Calculated properties

With DFT (LDA), we obtain for S substituting for O in PNO [Cc] (1 in 12) (remark: doubtful: it includes the strain energy of another functional's geometry) a substitution energy of 3.7 eV.
Calculations on ordered PbSn$_3$Se$_{2.5}$S$_{1.5}$ [Cm] with r²SCAN+rVV10 yield a hole mass (harmonic mean over directions) of 0.189 m_e and an energy of mixing from PbSn3S4 and PbSn3Se4 in the Pm structure of 6.980 meV/atom.
Calculations on Ru2Co2NiRh [Pmm2] with optPBE-vdW yield a density of states within about 0.4 eV of the Fermi level of 1.350 states/eV per atom, a spin polarisation near the Fermi level of -18.62 % and a largest spin moment on one atom of 1.491 μB.
With DFT-PBEsol, we obtain for CoPt$_3$Cu$_2$ [Pmm2] a formation energy of 0.0 eV/atom.